Simulation summary

compound	symmetry	case	theory	remark	result
HfMgLaAs3	P21/m, #11	-	PET-MAD-S 1.6 (machine-learned potential)	-	formation energy -1.16 eV/atom
BiHgBaNa	F-43m, #216	+1.5% biaxial strain in the (111) plane	HSE06	doubtful	mean electron effective mass 0.33 m_e